In4V [Im-3m]
functional: PBEsol+DMFT
calculated bandgap: 0.00 eV

Ni2Co4Fe2Mn [P3m1]
functional: PET-OMat-S (machine-learned potential)
lowest ω_opt(Γ) (< 0 if imaginary): 44.79 cm^-1

1T-NbS2
functional: r2SCAN+rVV10
density of states N(E) averaged over approximately EF ± 0.2 eV: 0.593 states/eV per atom
mean Fermi speed: 4.576 10⁵ m/s

VHfO4 [C2/m], +2.4% biaxial strain in the (001) plane
functional: PBEsol
largest local magnetic moment (spin contribution): 0.976 Bohr magnetons
energy relative to the unstrained structure: 13.38 meV/atom
average in-plane stress (tensile positive): 6.971 GPa